formula	symmetry	method	incompressibility [GPa]
ordered W$_{0.375}$Mo$_{0.625}$	P4mm	DFT-PBEsol	297
Cd$_6$S$_3$Se$_2$Te	R3m	PET-OMat-S (machine-learned potential)	46
ordered Ge$_{0.5}$Si$_{0.5}$O$_2$	C222$_1$	PET-OMAD-S (machine-learned potential)	16
Rb4SSe	R-3m	rVV10	17
Nb$_2$Ir$_3$Pt$_3$	Fmmm	DFT-PBEsol	313
TaNbSiC$_3$	P3m1	DFT-PBEsol	209
Rb$_2$NaAgTiTe$_4$	C222	MACE-MPA-0+D3(BJ) (machine-learned potential)	17
AlGa3P2Sb2	Pm	PET-MAD-S 1.6 (machine-learned potential)	62
stannite copper cadmium tin sulfide	I-42m	DFT-r2SCAN	72
NbRh2	Fd-3m	SG4	264
CdZn$_3$S$_2$Se$_2$	Pm	Stillinger-Weber (force field)	72
Sn2PbSi5	Cm	MACE-MPA-0 (machine-learned potential)	60
Sr8Co3Ru	Pm-3m	DFT-PBEsol	20
LaIrH$_6$	R-3m	vdW-DF3-opt1	76
Ti$_3$W$_2$Ru	P4/mmm	SevenNet-0 (machine-learned potential)	216
WAg2Cu	I4/mmm	DFT-PBEsol	184